v2-sregTM gives CsRb2TaTe4 [I-42m] a harmonic average of the effective mass of holes over crystal directions of 0.899 m₀. r2SCAN+rVV10 gives Au [Fm-3m] (+1.5% biaxial strain in the (111) plane) (remark: doubtful) a strain-induced change in total energy of 1.346 meV atom⁻¹. GFN1-xTB (tight binding) predicts that B5N2P2As [I-4m2] (at 2.5 GPa) has an average volume per atom of 9.6 A^3/atom. DFT-LDA predicts that HgZn2SeTe2 [Imm2] (-0.5% uniaxial strain along [010]) (remark: doubtful: the gap is so narrow that the bands may be crossed or inverted) has a calculated energy gap of 0.05 eV.